We ran r2SCAN on MgO [Fm-3m] (in tension along [111], other stresses relaxed) and found that its volume change at 1% tensile strain is 0.7 %, its volume change at 2.5% tensile strain is 1.9 %, its volume change at 5% tensile strain is 3.9 %, its volume change at 7.5% tensile strain is 6.0 %, its volume change at 10% tensile strain is 8.3 % and its volume change at 12.5% tensile strain is 10.7 %.
We ran HSE06 on O vacancy close to the GaN(0001)/Al2O3 interface (depth 0.8 Å in the amorphous Al2O3 from interface 1 (Ga-polar (0001) GaN/a-Al2O3), site with 2 Al and 1 Ga neighbours) (remark: one site in one model; a metastable level; a lower structure may be missing; this method missed its lab check) and found that its Et − Ev (+2/+1), GaN is 2.27 eV, its trap depth below the GaN conduction band edge, +2/+1 transition is 0.94 eV, its (+2/+1) charge transition level above the VBM of amorphous Al2O3 is 2.78 eV and its CTL (+2/+1) depth below the a-Al2O3 CBM is 2.65 eV.
We ran r2SCAN on an O atom (bonded to 2 In and 2 Zn; 3.53 Å from the defect) at an O vacancy (charge 0; the missing O was bonded to 3 In and 1 Ga; nearest metals Ga at 1.6 Å, In at 1.9 Å, In at 2.4 Å, In at 2.4 Å and Ga at 3.5 Å) in a-In–Ga–Zn–O with cation ratio In:Ga:Zn = 2:1:2 (remark: not checked against measurements; a learned potential made the glass; with the core hole its sign may differ) and found that its initial-state contribution to the O 1s binding energy shift from the average over O atoms in the defect-free film is 0.28 eV and its O 1s binding energy shift in the initial-state approximation, relative to the same atom without the defect is 0.15 eV.
When a Zn atom (with a share of the trapped electrons; neighbours O at 2.10, 2.12, 2.15 and 2.20 Å; nearest metal In at 2.86 Å; 2.15 Å from the defect) at an O vacancy holding one H (charge -1; as H on metal; the missing O was bonded to 1 In, 1 Ga and 1 Zn; nearest metals In at 1.9 Å, Ga at 2.1 Å, Zn at 2.1 Å, Ga at 2.8 Å and Ga at 3.2 Å) in a-InGaZnO4 is calculated with r2SCAN (remark: such values missed their lab check; a learned potential made the glass; it may ionize in a larger cell; metals trap two of the electrons, and in HSE06 such forms are almost never as stable as charge +1), the C_Q(⁶⁷Zn) is 13.2 MHz and the asymmetry parameter of the nuclear quadrupole interaction is 0.23.
We ran B2GP-PLYP-D3(BJ)//ωB97X-D3(BJ) on the reaction MoCl2(OH)(g) + e⁻ → MoCl(OH)⁻(g) + Cl(g) (remark: not checked against measurements) and found that its thermochemical onset at 0 K is 2.72 eV.
We ran rev-vdW-DF2//r²SCAN+rVV10 on the etch step (*Si)(*SiH)2SiH + CF2(g) → (*SiH)2SiH-CF2-*Si (CF2 inserting into the Si-Si back bond) on H-covered Si(110) with one adatom bound to each topmost Si (1.25 nm² surface cell) (remark: not checked against measurements) and found that its reactant adsorption energy (negative if bound) is -0.15 eV and its energy of the product state with respect to the non-interacting reactants is -1.19 eV.
When bis(cyclopentadienyl)dimethylhafnium adsorbed on a full inhibitor layer of trimethoxy(propyl)silane (bound by Si(nPr)(OMe)3 + H* → SiC5H13O2* + CH4O; 2.8 per nm²), less one molecule per cell, on amorphous SiO2 with 4.1 OH/nm² (1.45 nm² supercell) is calculated with transition-state theory on ωB97M-V//r²SCAN+rVV10 (remark: not checked against measurements; one patch of a glass that a learned potential made; the slab has a lower form; with estimated vibrations), the Arrhenius activation energy Ea,des for desorption of the intact molecule, T = 250 °C is 0.78 eV, the decadic logarithm of the molecular desorption rate constant in s⁻¹ at 150 °C is 8.5, the decadic logarithm of the molecular desorption rate constant in s⁻¹ at 250 °C is 10.3 and the decadic logarithm of the molecular desorption rate constant in s⁻¹ at 350 °C is 11.5.
We ran r²SCAN+rVV10//rev-vdW-DF2 on an adsorbate layer of NH on Si-terminated C54-type TiSi2(111) (surface cell area 1.36 nm²) (remark: not checked against measurements; the surface itself rearranges; a forced packing, past saturation) and found that its mean reaction energy per adsorbate for forming the adlayer from NH3(g) and H2(g), at 16.9 nm⁻² is -0.29 eV.
When one Fe atom on free-standing graphene with a four-atom vacancy (one C plus its three nearest neighbours removed) whose 6 rim atoms each carry one H (saddle-point geometry for through-sheet diffusion) is calculated with r²SCAN+rVV10, the E_def of the sheet is 3.32 eV.
When gaseous Al(NCO)3⁻ (doublet, anion of: tris(isocyanato)aluminium) is calculated with ωB97X-D3(BJ), the zero-point energy correction is 1.103 eV.
We ran PBEsol on r²SCAN geometries on an added zinc atom in amorphous SiO2 with OH/Si = 1/6 (charge +1, Fermi level at the gap centre, ⟨lowest-energy site⟩ averaged over the simulation cells) (remark: not checked against measurements; the glass is a bond-switching model) and found that its solution energy with respect to elemental bulk Zn is 1.87 eV and its solution energy with a gas-phase Zn atom as reference is 0.29 eV.
We ran ωB97X-D3(BJ) on gaseous SiH2(PMe3)⁺ (doublet, cation of: dihydrido(trimethylphosphine)silicon) and found that its net atomic charge of silicon in the Hirshfeld scheme is 0.32 e, its Hirshfeld atomic charge of each terminal H bound to the Si centre is -0.03 e, its Hirshfeld charge on the trimethylphosphine ligand is 0.74 e, its integrated spin density on the Si atom (Hirshfeld partitioning) is 0.80, its Hirshfeld atomic spin population of each lone hydrogen atom on the central silicon is 0.04 and its Hirshfeld spin on the P(CH3)3 fragment is 0.12.
When the CH2CH2CH2CH2CH2 ring adsorbed on Cu(111) is calculated with detailed balance with unit sticking on r²SCAN+rVV10//rev-vdW-DF2 (remark: the same calculation in rev-vdW-DF2 missed its lab check on binding energies), the log10 of the desorption rate constant in s⁻¹ at 200 °C is 9.7, the log10 of the desorption rate constant in s⁻¹ at 300 °C is 10.7 and the log10 of the desorption rate constant in s⁻¹ at 400 °C is 11.3.
We ran transition-state theory on optB88-vdW//r²SCAN+rVV10 on the reaction aniline → NHPh* + H* (by N-H scission) on bare (10-10) face of ruthenium (0.92 nm² supercell, gas pressure 10 Pa) (remark: r2SCAN+rVV10 missed its lab check on sticking probabilities; its electronic state is in doubt; r2SCAN+rVV10's magnetism here may be an artefact; with estimated vibrations) and found that its log10 of the rate constant from the adsorbed state in s⁻¹ at 250 °C is 5.5.
When a free-standing (110)-cut membrane of rutile-structured TiO2 (P42/mnm) comprising 4 cationic layers (-2% in-plane biaxial strain, unpassivated) is calculated with one-shot HSE06 on r²SCAN+rVV10 orbitals and geometries (remark: not checked against measurements; one-shot gaps come out too wide in this compound; the k-mesh can miss a band edge), the depth of the conduction band minimum below the vacuum level, averaged over both faces is 4.43 eV and the calculated band gap Eg (counting any surface states) is 4.15 eV.
When the reaction O-H* + HfCl4 → O-HfCl3* + HCl (first ligand exchange) on hydroxylated monoclinic ZrO2(-111), with 4.5 bridging OH per nm² (1.33 nm² cell) is calculated with transition-state theory on HSE06-D3(BJ)//r²SCAN+rVV10 (remark: r2SCAN+rVV10 missed its lab check on barriers; a more strongly bound state lies off this path; the products lie above the transition state), the lg(k/s⁻¹), adsorbed state → TS, at 100 °C is -0.2, the lg(k/s⁻¹), adsorbed state → TS, at 200 °C is 2.4, the lg(k/s⁻¹), adsorbed state → TS, at 300 °C is 4.1 and the lg(k/s⁻¹), adsorbed state → TS, at 400 °C is 5.3.
We ran DD-r²SCAN on a Ni atom occupying a Hf lattice site in monoclinic HfO2 [P21/c, #14] (N↑ − N↓ equivalent to 1 μB at q = +1 and 2 μB at q = 0) (remark: the same atoms are lower as another defect; the spin is unsure; the carrier changes its orbital on the way; the host also self-traps holes; such barriers missed their lab check, and real ones can be far lower) and found that its Marcus barrier height for hole trapping at the defect with charge 0 is 0.02 eV.
We ran ωB97M-V/SMD//B3LYP-D4 on the first intermediate in the aqueous cleavage of the Si-O bond of SiF3-OSi(NH2)3 (a cluster model of silicon oxynitride) by acid hydrolysis with H3O⁺ (3 further explicit waters, etchant at 1 mol/L, associative path; at this point: adduct) and found that its Wiberg index of the scissile Si–O bond to the leaving group is 0.68, its IAO partial charge of the central Si is 2.05 e and its leaving-oxygen IAO charge is -1.01 e.
When SiH3 adsorbed at the bare (110) facet of RuAl (associative (non-dissociative) adsorption at 1.00 nm⁻²) is calculated with r²SCAN+rVV10 (remark: partly dissociated, with a bond stretched by over 18%; at best metastable, as a reacted form is lower in r2SCAN+rVV10), the surface preparation energy (distortion to the adsorption geometry) is 0.39 eV, the adsorbate preparation energy is 0.79 eV, the interaction energy of the deformed adsorbate and surface is -4.26 eV, the nonlocal vdW term of the adsorption energy is -0.22 eV, the ΔZPE of adsorption is 0.06 eV and the highest-frequency harmonic mode of the adsorbate is 2135 cm-1.
We ran transition-state theory on r²SCAN-D4//PBE0-D3(BJ) on the gas-phase reaction GeH3I → GeH2 + HI (remark: not checked against measurements; the saddle lies below the separated products) and found that its lg(k∞/s⁻¹) at T = 200 °C is -9.2, its lg(k∞/s⁻¹) at T = 300 °C is -4.6 and its lg(k∞/s⁻¹) at T = 400 °C is -1.6.
We ran transition-state theory on optB88-vdW//r²SCAN+rVV10 (no better than guessing on published processes) on the initial uptake of MoOCl4 with no inhibitor on bare Mo(110) versus α-cristobalite SiO2(101) with 4.9 Si-H per nm² (P_prec = 10 Pa) (remark: r2SCAN+rVV10 missed its lab check on sticking probabilities; first steps on ideal surfaces, not a film's selectivity; the limits are for a further step that takes 1 s or no time; this approach missed its lab check on selectivity; uptake on Mo(110) may be too high) and found that its lower limit of log10 of the uptake rate on Mo(110) over that on H-terminated cristobalite (250 °C) is 10.6, its lower limit of log10 of the uptake rate on Mo(110) over that on H-terminated cristobalite (400 °C) is 9.2, its lower limit of log10 of the uptake rate on Mo(110) over that on H-terminated cristobalite (550 °C) is 8.3, its upper limit of log10 of the uptake rate on Mo(110) over that on H-terminated cristobalite (250 °C) is 13.3, its upper limit of log10 of the uptake rate on Mo(110) over that on H-terminated cristobalite (400 °C) is 14.2 and its upper limit of log10 of the uptake rate on Mo(110) over that on H-terminated cristobalite (550 °C) is 14.8.
When the reaction O-H* + RuO4 → O-RuO3(OH)* on OH- and NH-terminated β-Si3N4(0001) (6.0 OH/nm², 6.0 NH/nm²) (1.50 nm² supercell, gas pressure 10 Pa) is calculated with transition-state theory on r²SCAN+rVV10 (remark: this method missed its lab check on sticking probabilities; the slab has a lower form), the Arrhenius activation energy Ea with the adsorbed state as initial state, T = 250 °C is 1.20 eV, the log10 of the first-order pre-exponential factor for reaction of the adsorbed species in s⁻¹ at 250 °C is 12.3, the log10 of the rate constant from the adsorbed state in s⁻¹ at 250 °C is 0.7, the decadic logarithm of the reverse reaction rate constant, k in s⁻¹, at 250 °C is 11.0 and the log10 of the forward rate per site in s⁻¹ at 250 °C, ignoring the reverse reaction is -6.7.
We ran LDA on the 8-formula-unit SrTiO3 perovskite supercell with 1 Mg substituted for Ti and 2 La for Sr (most favorable arrangement found, cell and ions relaxed, space group P1, pseudo-cubic axes with a ≤ b ≤ c, monodomain fixed-strain response at 0 K) (remark: the same calculation in r2SCAN+rVV10 missed its lab check; functionals disagree on how polar it is; the cell is polar, so this may be a frozen ferroelectric's response; omits the quantum motion that keeps real SrTiO3 non-polar) and found that its Tr(ε_static)/3 is 178, its εs along a is 224, its static relative permittivity along the b axis is 161 and its static dielectric constant along c is 149.
When the reaction [C4H12NSi]* + Mo(cht)(CO)3 → [C4H12NSi]Mo(cht)(CO)2* + CO (Mo(cht)(CO)3 = tricarbonyl(cycloheptatriene)molybdenum) at a full inhibitor layer of bis(dimethylamino)dimethylsilane (bound by SiMe2(NMe2)2 + H* → SiC4H12N* + C2H7N; 1.8 per nm²) on amorphous Al2O3 with 7.2 OH/nm² (1.11 nm² supercell, gas pressure 10 Pa) is calculated with transition-state theory on HSE06-D3(BJ)//r²SCAN+rVV10 (remark: not checked against measurements; a spectator ligand has slipped on or left its metal; an unconfirmed saddle; one patch of a glass that a learned potential made; the slab has a lower form; with estimated vibrations), the log10(r_net / s⁻¹) per site at 150 °C, competing reactions neglected is -16.2, the log10(r_net / s⁻¹) per site at 250 °C, competing reactions neglected is -13.5 and the log10(r_net / s⁻¹) per site at 350 °C, competing reactions neglected is -11.7.